Computed values

monoclinic HfO₂ (No. 14), Mg–vacancy defect pair (Mg_Hf–Va_O), O site, CN = 3 (Hf), d_avg = 2.08 Å, M = 0 μB (q = +2), 1 μB (q = +1)
functional: DD-r2SCAN
remark: one charge is never the lowest (negative U); the carrier changes its orbital on the way; one vibration describes it poorly; from an extrapolated curve; such barriers missed their lab check, and real ones can be far lower
activation barrier for capture of an electron at charge +2, Marcus model: 0.19 eV

β-Ga₂O₃ (No. 12), Zr–vacancy defect pair (Zr_Ga–Va_Ga), first Ga site 4-coordinate by O, mean 1.84 Å, second Ga site 4-coordinate by O, mean 1.84 Å, spin-only moments 1 μB (charge -1) and 0 μB (charge -2), charge -1 in a higher-lying local minimum
functional: r²SCAN
remark: it has rearranged away from the named sites; one charge is never the lowest (negative U); from an extrapolated curve; such barriers missed their lab check, and real ones can be far lower
activation barrier for capture of an electron at charge -1, Marcus model: 0.63 eV

4H-SiC, pair made of a vanadium-for-Si substitution and an interstitial H atom, hexagonal Si site, spin moment 2 μB in charge state 0 and 1 μB in charge state -1, metastable in charge state 0
functional: DD-r2SCAN
remark: a lower electronic state was found; other motions may carry the capture; the carrier moves to other atoms on the way, and a lower barrier may exist; one vibration describes it poorly; such barriers missed their lab check, and real ones can be far lower
non-radiative hole-capture barrier by Marcus theory, starting from charge state -1: 0.04 eV